| compound | symmetry | case | theory | result |
|---|---|---|---|---|
| Ag2HfF6 (silver hafnium fluoride) | P-62m, hexagonal | F vacancy, Wyckoff site 3g, x = 0.66, y = 0, z = 0.5, growth conditions minimizing the defect's E_form | r2SCAN with HSE06 band edges | formation energy with Fermi level in mid gap 1.25 eV |
| zinc gallium oxide (ZnGa2O4) | Imma, orthorhombic | Ga-on-Zn antisite defect | DD-RSH-CAM | transition level above valence band (+1/0) 4.84 eV; transition level below conduction band (+1/0) 0.03 eV |
| InAsS4 | I-4, tetragonal | S-on-As antisite defect | r2SCAN+rVV10 with HSE06 band edges | transition level above valence band (+1/0) 1.21 eV; transition level below conduction band (+1/0) 1.73 eV; transition level above valence band (0/-1) 1.58 eV; transition level below conduction band (0/-1) 1.36 eV |
| SbAsSe3 | Pnma, orthorhombic | Sb-site Sn | DD-RSH-CAM | transition level above valence band (+1/-1) 0.26 eV; transition level below conduction band (+1/-1) 0.58 eV |